DFT results

the reactant-side minimum of Ir(acac)(CO) + PH3 = IrH(acac)(PH2)(CO), a gas-phase oxidative addition (singlet; acac: acetylacetonate) was studied in r2SCAN-D4//ωB97X-D3(BJ) (remark: not checked against measurements), where its enthalpy at 298 K with respect to the infinitely separated reactants equals -255.6 kJ mol⁻¹. Within PBE0-D3(BJ)//ωB97X-D3(BJ), the reactant complex (RC) for the insertion reaction Nb(CH3)3Cl2 + SiF2 → Nb(SiF2CH3)(CH3)2Cl2 in the gas phase (singlet) (remark: not checked against measurements) is found to have an enthalpy at 298 K with respect to the infinitely separated reactants of -20.4 kJ mol⁻¹. the reactant complex of the gas-phase reaction Zr(N(CH3)2)4 + C6H5OH → Zr(OC6H5)(N(CH3)2)3 + HN(CH3)2 (singlet; second reactant: a molecular model of a phenolic hydroxyl; surface modeled: an oxidised carbon mask, or a resist) was studied in PW6B95-D3(BJ)//ωB97X-D3(BJ) (remark: not checked against measurements), where its enthalpy at 298 K with respect to the infinitely separated reactants equals -43.4 kJ mol⁻¹. Within r2SCAN-D4//ωB97X-D3(BJ), the reactant complex of the gas-phase oxygen transfer Rh(EtCp) + N2O → RhO(EtCp) + N2 (triplet) (remark: not checked against measurements) is found to have an enthalpy at 298 K with respect to the infinitely separated reactants of -108.7 kJ mol⁻¹. Within PBE0-D3(BJ)//ωB97X-D3(BJ), the product complex of the gas-phase protolysis Ru(MeCp)2 + CH3OH → Ru(CH3O)(MeCp) + MeCpH (singlet; MeCpH: 1-methylcyclopentadiene) (remark: not checked against measurements) is found to have an enthalpy at 298 K with respect to the infinitely separated reactants of 133.6 kJ mol⁻¹. Within PW6B95-D3(BJ)//ωB97X-D3(BJ) (ωB97X-V for some structures), the exit-channel complex of the gas-phase WH3(O)F + SiH4 → WH4(O) + SiH3F ligand exchange (singlet) (remark: not checked against measurements) is found to have an enthalpy at 298 K with respect to the infinitely separated reactants of -30.3 kJ mol⁻¹. the initial complex formed between Ru(OH)Cl3 and H2O in the gas phase before protolytic cleavage to Ru(OH)2Cl2 and HCl (singlet) was studied in PW6B95-D3(BJ)//ωB97X-D3(BJ) (remark: not checked against measurements), where its enthalpy at 298 K with respect to the infinitely separated reactants equals -80.9 kJ mol⁻¹. the reactant adduct of the vapor-phase abstraction step MoO2F2 + SiCl3 → MoO2F + SiCl3F (doublet) was studied in ωB97M-V//ωB97X-D3(BJ) (remark: not checked against measurements), where its enthalpy at 298 K with respect to the infinitely separated reactants equals -8.2 kJ mol⁻¹.